Simulation summary

formula  space group  functional  density of states within about 0.2 eV of the Fermi energy [states/eV per atom]
Ta$_2$Hf  Fd$\bar{3}$m  vdW-DF-cx  2.109